First-principles data

Task: estimate the DFT-HSE06 result for ordered In₀.₁₂₅Ga₀.₅Al₀.₃₇₅As (R3m, no. 160).
Answer: formation enthalpy -0.50 eV per atom

Q: What does r2SCAN+D3(BJ)+SOC give for Zr₆CuSn (Pm3̄, no. 200)?
A: The formation enthalpy is -0.22 eV per atom.

Task: estimate the DFT-PBEsol result for AgCuSn (Amm2, no. 38).
Answer: formation enthalpy 0.16 eV per atom

Q: What does DFT-r2SCAN give for Sr3CaF8 (I4/mmm)?
A: The formation enthalpy is -4.23 eV per atom.

Q: What does SevenNet-0 (machine-learned potential) give for ordered Rb₀.₅Na₀.₅ZnP (P3̄m1, no. 164)?
A: The formation enthalpy is -0.45 eV per atom.

Task: estimate the MACE-MPA-0 (machine-learned potential) result for YNiAs (P6̄m2, no. 187).
Answer: formation enthalpy -1.06 eV per atom

Q: What does AM05+SOC give for MgAgSn (F4̄3m, no. 216)?
A: The formation enthalpy is -0.17 eV per atom.

Task: estimate the PET-OMAD-S (machine-learned potential) result for Au₆LiAgZn₄ (I4/mmm, no. 139) (remark: doubtful: it relaxed to a cell whose proportions differ from the given one's by over 8%).
Answer: formation enthalpy -0.26 eV per atom

Q: What does DFT-r2SCAN give for Al2AsBi (I-42d)?
A: The formation enthalpy is -0.29 eV per atom.

Q: What does BLYP give for MgGa2Te4 (P-42m) (remark: doubtful: it includes the strain energy of another functional's geometry)?
A: The formation enthalpy is -0.53 eV per atom.

Q: What does DFT-r2SCAN give for Sn₂HfSiO₈ (C2/m, no. 12)?
A: The formation enthalpy is -2.50 eV per atom.

Task: estimate the DFT-PBEsol result for Cu₂CdGeTe₂Se₂ (Fmm2, no. 42).
Answer: formation enthalpy -0.21 eV per atom

Q: What does MS2 give for ordered Ga₀.₂₅Al₀.₇₅N (C2/m, no. 12) (remark: doubtful: it includes the strain energy of another functional's geometry)?
A: The formation enthalpy is -1.00 eV per atom.

Q: What does DFT-r2SCAN give for ordered In₀.₅Ga₀.₅P₀.₅Sb₀.₅ (P222₁, no. 17)?
A: The formation enthalpy is -0.26 eV per atom.

Q: What does WC give for Sr2IrCuN2 (Pmmm) (remark: doubtful: it includes the strain energy of another functional's geometry)?
A: The formation enthalpy is -0.57 eV per atom.

Task: estimate the TM result for Zr2Al (I4/mcm).
Answer: formation enthalpy -0.34 eV per atom

Q: What does DFT-PBEsol give for NaInSiF₆ (P312, no. 149)?
A: The formation enthalpy is -2.81 eV per atom.

Task: estimate the DFT-PBEsol result for PrIrPt (Imma).
Answer: formation enthalpy -0.87 eV per atom

Task: estimate the DFT-r2SCAN result for Cs5F4I (C2/m).
Answer: formation enthalpy -2.62 eV per atom

Task: estimate the DFT-HSE06 result for Fe2GaGe (Fm-3m).
Answer: formation enthalpy 0.54 eV per atom

Q: What does PET-OMat-S (machine-learned potential) give for Mo₂IrSi₃ (P4/mmm, no. 123)?
A: The formation enthalpy is -0.23 eV per atom.

Q: What does SevenNet-l3i5 (machine-learned potential) give for Ga₂AlPAs₂ (P3m1, no. 156)?
A: The formation enthalpy is -0.44 eV per atom.

Task: estimate the r2SCAN+D3(BJ)-ATM+SOC result for Rb₂MgSiS₄ (I4̄2m, no. 121).
Answer: formation enthalpy -1.43 eV per atom

Q: What does r2SCAN+D3(BJ) give for SbOBr (P4/nmm)?
A: The formation enthalpy is -1.23 eV per atom.